Calculated properties

Calculations on Mg substituting for Zn (next to 12 Zn) in PdZn7 in Fm-3m (1 in 28) with r²SCAN yield a lattice parameter a of 7.665 Å, an average of the 12 shortest interatomic distances from the doping site of 2.765 Å and an atomic volume change ΔΩ/Ω_0 of 1.095 %.

With PET-MAD-S 1.6+D3(BJ) (machine-learned potential), we obtain for a 2D form of B2S2O9 in C2 (1L) a cleaving energy of 0.2 J m-2.

With r²SCAN+rVV10, we obtain for B(C) in V3AlC2 in P6_3/mmc (1/16 substitution) a density of states within about 0.4 eV of the Fermi energy of 0.462 states/eV per atom.

Calculations on the (110) surface of Sr2MgZn in P4/mmm (11.0 Å film) with rMS-RPBEl (remark: doubtful: it includes the strain energy of another functional's geometry) yield a surface energy of 0.5 J m-2.

With HSE06, we obtain for Mg2Hg4SeS5 in P1 a calculated E_g of 1.4 eV.

Calculations on a SrNi4Sn2(101) slab in I4/mcm (8.2 Å thick film) with r²SCAN yield a density of states within about 0.2 eV of the Fermi energy of 0.719 states/eV per atom.

Calculations on V(Rh)^0 (next to 3 Ga, 4 La and 3 Rh) in La3Rh4Ga2 in C2/m (27-atom cell, chemical potentials of the pure elements) with r²SCAN yield a ΔE_f of 1.3 eV.

Calculations on MnNi5P in P4/mmm with LDA yield a density of states within about 0.4 eV of the Fermi energy of 0.625 states/eV per atom, a spin polarization near E_F of 38.28 % and a largest atomic spin magnetic moment of 3.228 μ_B.

With r²SCAN+rVV10+SOC, we obtain for Se substituting for S in MnNi3S4 in P-43m (1 in 16) a ΔE_sub of 0.5 eV.

With PBEsol, we obtain for a RuCo2Ni2Al5(110) slab in P4mm (6.2 Å thick film) (remark: doubtful: the cells may be in different spin or electronic states, so their differences needn't come from the stated change) a net magnetic moment μ of 0.0 Bohr magnetons per atom.

With PET-OMat-S (machine-learned potential), we obtain for a neutral Nb-on-Mo antisite in Ti4NbMo3C4 in R3m (24-atom cell, from the pure elements) a ΔE_f of -0.3 eV.

With r²SCAN, we obtain for Sr2Ag2In in C2/c a formation energy per atom of -0.4 eV per atom.

Calculations on an Ag2Cu5(11-20) slab in R-3m (5.3 Å thick film) with LDA yield a workfunction of 4.7 eV.

With PET-OMAD-S (machine-learned potential), we obtain for the (100) surface of GaAlN2 in Pna21 (8.2 Å film) a surface energy of 2.0 J m-2.

With LDA, we obtain for C(N) (site 4 of 4) in TiMo7N8 in P-6m2 (12.5% C doping) a density of states within about 0.4 eV of the Fermi energy of 0.455 states/eV per atom.

Calculations on Au8Sn2SiGeSb4 in C2/m with HSE06 (remark: doubtful: the cell and its end members may not have kept one structure) yield an Au4SnGeSb2–Au4SnSiSb2 mixing energy (Imma endmembers as reference) of 0.670 meV/atom.

Calculations on VW3Se8 in Pmm2 with HSE06+D3(BJ) (remark: doubtful: the run may have ended in a false, metastable or unconverged electronic or spin state) yield a density of states within about 0.4 eV of the Fermi energy of 0.108 states/eV per atom.

With PBEsol, we obtain for a SnZnO2(001) slab in P-1 (4.4 Å thick film) an ionization potential of 5.4 eV.

With BEEF-vdW, we obtain for a slab model of the (110) surface of Ba3Pd2Ge4 (ca. 8 Å thick, in the ordered crystal's own setting, outermost Pd sites occupied by Ni) a workfunction of 3.3 eV.

Calculations on Ru substituting for Fe (site 1 of 4) in Mn3Fe4 in R3m (25% Ru) with PBEsol (remark: not the ground state; doubtful) yield a spin polarization near E_F of 1.47 %, a M_tot per cell of 1.283 μ_B and a largest atomic spin magnetic moment of 1.015 μ_B.

Calculations on ZrSnMoSe6 in P-31c with HSE06 (remark: doubtful: it includes the strain energy of another functional's geometry) yield a ZrSn2Se6–ZrMo2Se6 mixing energy (P-31c endmembers as reference) of 47.82 meV/atom.

With r²SCAN+SOC, we obtain for In(Sn) (site 1 of 3) in AuSn4Sb3 in Pmn2_1 (1/16 substitution) a density of states within about 0.4 eV of the Fermi energy of 0.198 states/eV per atom.

Calculations on S(O) (site 1 of 3) in LaScGeO5 in C2/c (3.33% S doping) with LDA yield a calculated max. energy gap near E_F of 2.425 eV and a calculated energy separation between the highest filled and lowest empty states of 2.425 eV.

Calculations on a Rh2CoAl(11-20) slab in P3m1 (5.4 Å thick film) with HSE06 yield a calculated E_g of 0.0 eV.